Simulation summary

At the r2SCAN level, an O atom (neighbours Ga at 1.88 Å (which has 4 O), Ga at 2.00 Å (5 O), In at 2.18 Å (5 O), In at 2.28 Å (5 O); 2.24 Å from the defect) at an O vacancy (charge 0; the missing O was bonded to 3 In; nearest metals In at 1.7 Å, In at 2.1 Å, In at 2.4 Å, Ga at 2.9 Å and Ga at 3.5 Å) in melt-quenched amorphous InGaZnO4 (quench rate 3 K/ps) (remark: such values missed their lab check; a learned potential made the glass) shows a quadrupole coupling C_Q of ¹⁷O of -2.69 MHz and a field-gradient asymmetry η of 0.34.